DFT-PBEsol run on aluminium nitride (space group P63mc), ordered alloy with Si substituting for 1 of 8 Al atoms, wurtzite, charge-neutral Al7SiN8 supercell, space group P3m1 finished: mean a-axis lattice parameter in terms of the host cell = 3.099 angstrom, c_avg (host-cell basis) = 5.012 angstrom